PET-OMAD-S (machine-learned potential) gives SnLa3 [I4/mmm, #139] a formation energy of -0.57 eV atom⁻¹.
DFT (LDA) predicts that BaSrB2Se5 [P1] (remark: doubtful: it includes the strain energy of another functional's geometry) has a formation energy of -0.87 eV atom⁻¹.
vdW-DF-C09 predicts that Pt3Ag [Pmmm, #47] has a formation energy of 0.04 eV atom⁻¹.
DFT-PBEsol predicts that Pd2Ni3In3 [P-62m] has a formation energy of -0.15 eV atom⁻¹.
DFT (r2SCAN) gives CuAgO2 [C2/m, #12] a formation energy of -0.48 eV atom⁻¹.
DFT (r2SCAN) gives PtW4 [R-3m, #166] a formation energy of 0.16 eV atom⁻¹.
DFT (r2SCAN) gives Sn2GaAg [P4/mmm, #123] a formation energy of 0.19 eV atom⁻¹.
DFT (r2SCAN) gives In2Ga5N6Sb [R3m] a formation energy of -0.27 eV atom⁻¹.